First-principles data

DFT-r2SCAN run on Si in Fd-3m, interstitial W at the 30° Shockley partial, Burgers vector 1/6⟨112⟩, line along ⟨110⟩, glide plane (111), core structure: glide set, with its core atoms paired along the line, one defect per 15.4 Å of line finished: shortest interatomic distance to W at the core in charge state 0 = 2.38 Å, net atomic charge of W at the dislocation core from Löwdin population analysis, charge state 0 = 0.07 e, distance from the dislocation core center to the most stable site, q = 0 = 3.4 Å, Voronoi excess volume, before segregation, of its most favourable core site at charge 0 = 2.2 %
DFT-PBEsol run on Cu in Fm-3m, Cu-site W impurity at the 60° dislocation (b = 1/2⟨110⟩), b = 1/2⟨110⟩, line direction ⟨110⟩, slip plane (111), defect spacing of 7.6 Å along the line finished: distance between W and its closest neighboring atom in the bulk = 2.54 Å, Lowdin charge of W, bulk = -0.63 e